{"formula": "Y6Ge3S14", "sg": "P3", "xc": "r2SCAN shifted to the HSE06 gap", "calculated onset above band gap [eV]": 0.14, "onset of direct absorption at 10 per μm [eV]": 2.78, "direct absorption at 589 nm [per μm]": 0.00, "efficiency of an ideal solar cell 0.5 μm thick by direct absorption [%]": 17.4}